First-principles data

DFT (r2SCAN) run on TaGe2 (I4/mmm) finished: interband part of Im ε(ω) at a photon energy of 3 eV = 24, interband part of Im ε(ω) at a photon energy of 5 eV = 13
DFT (r2SCAN) run on Y2NiP (Amm2) finished: interband part of Im ε(ω) at a photon energy of 0.5 eV = 17, interband part of Im ε(ω) at a photon energy of 0.75 eV = 20, interband part of Im ε(ω) at a photon energy of 1 eV = 22, interband part of Im ε(ω) at a photon energy of 1.25 eV = 16, interband part of Im ε(ω) at a photon energy of 1.5 eV = 20, interband part of Im ε(ω) at a photon energy of 2 eV = 16
DFT (r2SCAN) run on AlCuLaPd (R3m) finished: interband part of Im ε(ω) at a photon energy of 3 eV = 9.8, interband part of Im ε(ω) at a photon energy of 5 eV = 7.8
DFT (r2SCAN) run on AlPt₅Si (P4/mmm) finished: interband part of Im ε(ω) at a photon energy of 0.5 eV = 31, interband part of Im ε(ω) at a photon energy of 0.75 eV = 25, interband part of Im ε(ω) at a photon energy of 1 eV = 21, interband part of Im ε(ω) at a photon energy of 1.25 eV = 25, interband part of Im ε(ω) at a photon energy of 1.5 eV = 40, interband part of Im ε(ω) at a photon energy of 2 eV = 28
DFT (r2SCAN) run on Cu₂InY₂ (P4/mbm) finished: interband part of Im ε(ω) at a photon energy of 3 eV = 13, interband part of Im ε(ω) at a photon energy of 5 eV = 6.0
DFT (r2SCAN) run on Ca4YS5 (I4/mmm) finished: interband part of Im ε(ω) at a photon energy of 3 eV = 0.08, interband part of Im ε(ω) at a photon energy of 5 eV = 4.4
DFT (r2SCAN) run on Al₃IrZr₃ (Cmcm) finished: interband part of Im ε(ω) at a photon energy of 3 eV = 13, interband part of Im ε(ω) at a photon energy of 5 eV = 9.2
DFT (r2SCAN) run on As₃MgPt₄Sr₂ (P-4m2) finished: interband part of Im ε(ω) at a photon energy of 0.5 eV = 51, interband part of Im ε(ω) at a photon energy of 0.75 eV = 21, interband part of Im ε(ω) at a photon energy of 1 eV = 21, interband part of Im ε(ω) at a photon energy of 1.25 eV = 15, interband part of Im ε(ω) at a photon energy of 1.5 eV = 16, interband part of Im ε(ω) at a photon energy of 2 eV = 12
DFT (r2SCAN) run on AgRuSn₄ (I4/mcm) finished: interband part of Im ε(ω) at a photon energy of 0.5 eV = 28, interband part of Im ε(ω) at a photon energy of 0.75 eV = 27, interband part of Im ε(ω) at a photon energy of 1 eV = 32, interband part of Im ε(ω) at a photon energy of 1.25 eV = 28, interband part of Im ε(ω) at a photon energy of 1.5 eV = 24, interband part of Im ε(ω) at a photon energy of 2 eV = 27
DFT (r2SCAN) run on Au₄Mg₅Ni (P4/mmm) finished: interband part of Im ε(ω) at a photon energy of 0.5 eV = 67, interband part of Im ε(ω) at a photon energy of 0.75 eV = 43, interband part of Im ε(ω) at a photon energy of 1 eV = 31, interband part of Im ε(ω) at a photon energy of 1.25 eV = 26, interband part of Im ε(ω) at a photon energy of 1.5 eV = 27, interband part of Im ε(ω) at a photon energy of 2 eV = 15
DFT (r2SCAN) run on Ru₂Y₃Zn₉ (Immm) finished: interband part of Im ε(ω) at a photon energy of 3 eV = 9.9, interband part of Im ε(ω) at a photon energy of 5 eV = 6.6
DFT (r2SCAN) run on Mg₄NiZn₃ (P4/mmm) finished: interband part of Im ε(ω) at a photon energy of 0.5 eV = 115, interband part of Im ε(ω) at a photon energy of 0.75 eV = 109, interband part of Im ε(ω) at a photon energy of 1 eV = 48, interband part of Im ε(ω) at a photon energy of 1.25 eV = 43, interband part of Im ε(ω) at a photon energy of 1.5 eV = 31, interband part of Im ε(ω) at a photon energy of 2 eV = 17